DFT results

Formula & Method & Result \\
\hline
orthorhombic V$_6$Si$_5$(010)/rhombohedral rhodium trifluoride (10$\bar{1}$4) junction & r2SCAN+rVV10 & minimum distance across the interface d$_{min}$ 1.76 Å; interface dipole -4.56 eV \\
Fd-3m LuRh2(111) on C2/c CaAl4O7(100) & r2SCAN+rVV10 & minimum distance across the interface d$_{min}$ 2.04 Å; interface dipole 0.0884 eV \\
Fm-3m Ni(110) on P42/mnm GeO2(100) & r2SCAN+rVV10 & minimum distance across the interface d$_{min}$ 1.89 Å; interface dipole -2.29 eV \\
C2/m Ni3Sn4(100) on I4/mmm SrO2(001) & r2SCAN+rVV10 & minimum distance across the interface d$_{min}$ 1.80 Å; interface dipole 0.686 eV \\
cubic zirconium nitride (100)/cubic indium phosphide (110) junction & r2SCAN+rVV10 & minimum distance across the interface d$_{min}$ 2.68 Å; interface dipole -2.49 eV \\
monoclinic Ni$_3$Sn$_4$(001)/cubic SiC$_2$N$_4$(100) junction, coincidence cell 2 & r2SCAN+rVV10 & minimum distance across the interface d$_{min}$ 1.81 Å; interface dipole -2.80 eV \\
Im-3m Nb(110) on Pnma CaSc2O4(001) & r2SCAN+rVV10 & minimum distance across the interface d$_{min}$ 2.01 Å; interface dipole 2.06 eV \\
P6/mmm VB2(10-12) on Fm-3m HfO2(110) & r2SCAN+rVV10 & minimum distance across the interface d$_{min}$ 1.91 Å; interface dipole 1.07 eV \\
bcc niobium(110)/monoclinic NdCuS$_2$(001) junction & r2SCAN+rVV10 & minimum distance across the interface d$_{min}$ 2.47 Å; interface dipole 0.0323 eV \\
fcc copper(100)/hexagonal beryllium oxide (10$\bar{1}$0) junction & r2SCAN+rVV10 & minimum distance across the interface d$_{min}$ 2.13 Å; interface dipole 0.677 eV \\
perovskite potassium magnesium hydride (100)/cubic sodium chloride (100) junction & r2SCAN+rVV10 & minimum distance across the interface d$_{min}$ 2.46 Å \\
bcc sodium(110)/orthorhombic calcium metaborate (001) junction & r2SCAN+rVV10 & minimum distance across the interface d$_{min}$ 2.44 Å; interface dipole 1.14 eV \\